amorphous Ga-Zn oxide (Ga:Zn = 2:1), Ga atom (neighbours O at 1.82, 1.84 and 1.88 Å; nearest metal Ga at 2.80 Å; 1.48 Å from the defect) at an O vacancy (charge +1; the missing O was bonded to 3 Ga; nearest metals Ga at 1.5 Å, Ga at 2.0 Å, Ga at 2.9 Å, Zn at 3.4 Å and Ga at 3.5 Å); LAK on r2SCAN geometries (remark: not checked against measurements; a learned potential made the glass; the isotropic part lacks core polarization; this form is never the stable one in HSE06); isotropic hyperfine coupling a_iso of gallium-69: 935 MHz; smallest-magnitude ⁶⁹Ga A-tensor principal value: 874 MHz; ⁶⁹Ga hyperfine principal value (intermediate in magnitude): 878 MHz; ⁶⁹Ga hyperfine principal value (largest in magnitude): 1054 MHz
non-crystalline Ga₂O₃, Ga atom (neighbours O at 1.84, 1.85 and 1.86 Å; nearest metal Ga at 2.94 Å; 1.66 Å from the defect) with the most spin in its sphere at an O vacancy (charge +1; the missing O was bonded to 3 Ga; nearest metals Ga at 1.7 Å, Ga at 1.8 Å, Ga at 2.1 Å, Ga at 3.1 Å and Ga at 3.1 Å); HSE06 on r2SCAN geometries (remark: not checked against measurements; a learned potential made the glass; this method's Ga and In couplings were 30 to 70% too small in two measured radicals; the isotropic part lacks core polarization; this form is never the stable one in HSE06); isotropic hyperfine coupling a_iso of gallium-69: 2500 MHz; smallest-magnitude ⁶⁹Ga A-tensor principal value: 2426 MHz; ⁶⁹Ga hyperfine principal value (intermediate in magnitude): 2427 MHz; ⁶⁹Ga hyperfine principal value (largest in magnitude): 2648 MHz
non-crystalline In–Ga–Zn oxide with [In]:[Ga]:[Zn] = 1:1:4, Ga atom (neighbours O at 1.85, 1.86 and 1.88 Å; nearest metal Zn at 2.87 Å; 1.78 Å from the defect) with the most spin in its sphere at an O vacancy (charge +1; the missing O was bonded to 1 In, 1 Ga and 2 Zn; nearest metals Ga at 1.8 Å, Zn at 2.0 Å, In at 2.5 Å, Zn at 2.6 Å and Ga at 3.2 Å); DFT-r2SCAN (remark: not checked against measurements; a learned potential made the glass; this method's Ga and In couplings were 30 to 70% too small in two measured radicals; the isotropic part lacks core polarization; this form is never the stable one in HSE06); isotropic hyperfine coupling a_iso of gallium-69: 1461 MHz; smallest-magnitude ⁶⁹Ga A-tensor principal value: 1398 MHz; ⁶⁹Ga hyperfine principal value (intermediate in magnitude): 1400 MHz; ⁶⁹Ga hyperfine principal value (largest in magnitude): 1586 MHz
amorphous indium-gallium oxide (1:5 In:Ga), Ga atom (neighbours O at 1.90, 1.91, 1.99, 2.00 and 2.07 Å; nearest metal Ga at 3.05 Å; 4.89 Å from the defect) at an O vacancy (charge +1; the missing O was bonded to 3 Ga; nearest metals Ga at 1.2 Å, Ga at 1.8 Å, Ga at 3.3 Å, Ga at 3.6 Å and Ga at 3.6 Å); HSE06 on r2SCAN geometries (remark: not checked against measurements; a learned potential made the glass; this method's Ga and In couplings were 30 to 70% too small in two measured radicals; the isotropic part lacks core polarization; this form is never the stable one in HSE06); isotropic hyperfine coupling a_iso of gallium-69: 84.0 MHz; smallest-magnitude ⁶⁹Ga A-tensor principal value: 82.0 MHz; ⁶⁹Ga hyperfine principal value (intermediate in magnitude): 82.0 MHz; ⁶⁹Ga hyperfine principal value (largest in magnitude): 88.0 MHz
non-crystalline In–Ga–Zn oxide with [In]:[Ga]:[Zn] = 1:2:1, Ga atom (neighbours O at 1.80, 1.86 and 1.92 Å; nearest metal Ga at 2.78 Å; 2.54 Å from the defect) with the most spin in its sphere at an O vacancy holding one H (charge 0; as H on metal; the missing O was bonded to 1 In, 1 Ga and 1 Zn; nearest metals In at 2.0 Å, Zn at 2.1 Å, Ga at 2.5 Å, Ga at 3.2 Å and Zn at 3.5 Å); LAK on r2SCAN geometries (remark: not checked against measurements; a learned potential made the glass; the isotropic part lacks core polarization; this form is never the stable one in HSE06); isotropic hyperfine coupling a_iso of gallium-69: 1381 MHz; smallest-magnitude ⁶⁹Ga A-tensor principal value: 1305 MHz; ⁶⁹Ga hyperfine principal value (intermediate in magnitude): 1311 MHz; ⁶⁹Ga hyperfine principal value (largest in magnitude): 1527 MHz
non-crystalline InGaZnO₄, Ga atom (neighbours O at 1.84, 1.85, 1.88 and 1.88 Å; H at 2.18 Å; nearest metal Zn at 2.85 Å; 2.18 Å from the defect) at interstitial H (charge 0; as H on metal; nearest metals Zn at 1.7 Å, Ga at 2.2 Å, Zn at 2.8 Å, Ga at 2.8 Å and Ga at 3.0 Å); HSE06 on r2SCAN geometries (remark: a learned potential made the glass; this method's Ga and In couplings were 30 to 70% too small in two measured radicals; the isotropic part lacks core polarization; this form is never the stable one in HSE06); isotropic hyperfine coupling a_iso of gallium-69: -79.3 MHz; smallest-magnitude ⁶⁹Ga A-tensor principal value: -73.7 MHz; ⁶⁹Ga hyperfine principal value (intermediate in magnitude): -81.0 MHz; ⁶⁹Ga hyperfine principal value (largest in magnitude): -83.3 MHz
non-crystalline In–Ga–Zn oxide with [In]:[Ga]:[Zn] = 2:3:1, Ga atom (neighbours O at 1.80, 1.87, 1.87 and 1.89 Å; nearest metal Ga at 3.11 Å; 4.17 Å from the defect) at an O vacancy (charge +1; the missing O was bonded to 2 In, 1 Ga and 1 Zn; nearest metals In at 1.9 Å, Zn at 2.2 Å, In at 2.4 Å, Ga at 2.6 Å and Ga at 3.7 Å); LAK on r2SCAN geometries (remark: not checked against measurements; a learned potential made the glass; it may ionize in a larger cell; the isotropic part lacks core polarization; this form is never the stable one in HSE06); isotropic hyperfine coupling a_iso of gallium-69: 81.3 MHz; smallest-magnitude ⁶⁹Ga A-tensor principal value: 78.3 MHz; ⁶⁹Ga hyperfine principal value (intermediate in magnitude): 78.7 MHz; ⁶⁹Ga hyperfine principal value (largest in magnitude): 87.1 MHz
amorphous gallium-zinc oxide (5:1 Ga:Zn), Ga atom (neighbours O at 1.86, 1.91 and 1.91 Å; H at 1.95 Å; nearest metal Ga at 2.96 Å; 1.69 Å from the defect) with the most spin in its sphere at an O vacancy holding one H (charge 0; as H on metal; the missing O was bonded to 3 Ga; nearest metals Ga at 1.7 Å, Ga at 2.2 Å, Ga at 2.3 Å, Zn at 3.2 Å and Ga at 3.5 Å); LAK on r2SCAN geometries (remark: not checked against measurements; a learned potential made the glass; the isotropic part lacks core polarization; this form is never the stable one in HSE06); isotropic hyperfine coupling a_iso of gallium-69: 2801 MHz; smallest-magnitude ⁶⁹Ga A-tensor principal value: 2736 MHz; ⁶⁹Ga hyperfine principal value (intermediate in magnitude): 2739 MHz; ⁶⁹Ga hyperfine principal value (largest in magnitude): 2927 MHz